Calculated properties

r²SCAN+rVV10 predicts that the band of the antisymmetric Hf-Cl stretch of Cl bonded to Hf (one mode per cell) at the reacting site before the step O-HfCl3* + NH3 → O-HfCl2(NH2)* + HCl (earlier: HfCl4 binds at O-H and loses Cl as HCl) on SiO₂(101) (α-cristobalite, 4.9 single silanols/nm²) (in-plane cell area of 1.6 nm²) (remark: not checked against measurements; less sure, as it couples to atoms that were held) has an infrared intensity (per cell, field normal to the surface) of 5.7 km/mol.
HSE06 at r²SCAN's lattice predicts that Si on Hf's site next to interstitial N in monoclinic HfO2 [P21/c] (charge +2, C1 symmetry) has a mean distance from N to 2 O neighbours (for the defect's N) of 1.302 Å and a mean distance from Si to 2 O neighbours (for the defect's Si) of 1.655 Å.
r²SCAN gives an In atom (bonded to 5 O; to 6 O without the defect; 3.39 Å from the defect) at interstitial H (charge -1; as a hydroxyl; nearest metals Ga at 2.3 Å, Ga at 2.4 Å, Ga at 3.0 Å, Ga at 3.0 Å and Ga at 3.1 Å) in amorphous InGaZnO4 of low density (5.53 g/cm³) (remark: such values missed their lab check, which had only other elements; a learned potential made the glass; metals trap two of the electrons, and in HSE06 such forms are almost never as stable as charge +1; includes a lasting rearrangement of the glass) a quadrupole coupling C_Q of ¹¹⁵In of -111 MHz and a field-gradient asymmetry η of 0.68.
transition-state theory on r²SCAN+rVV10 gives the reaction Ru(chd)(CO)3 → Ru(chd)(CO)2* + CO* (Ru(chd)(CO)3 = tricarbonyl(1,3-cyclohexadiene)ruthenium) at a full inhibitor layer of acetylacetone (enol) (bound by Hacac → C5H7O2* + ½ H2; 2.5 per nm²) on bare (0001) face of ruthenium (supercell area 1.57 nm², p_gas = 10 Pa) (remark: not checked against measurements; from a constrained structure, not a true saddle; the inhibitors move aside, over an unknown barrier; the top may be a constrained point on the way into the layer; with estimated vibrations) a log10 of the net rate per site in s⁻¹, ignoring competing reactions (150 °C) of -10.9, a log10 of the net rate per site in s⁻¹, ignoring competing reactions (250 °C) of -9.3 and a log10 of the net rate per site in s⁻¹, ignoring competing reactions (350 °C) of -8.1.